Calculated properties

Task: estimate the r2SCAN+U result for Ba2NiNbO6 (R3m, rhombohedral) (remark: the crystal is unstable).
Answer: energy to give off O2 1.57 eV per molecule

Task: estimate the r2SCAN+U result for Ba2SrLa2Cu2Ti3O15 (Pma2, orthorhombic) (remark: the crystal is unstable).
Answer: energy to give off O2 0.98 eV per molecule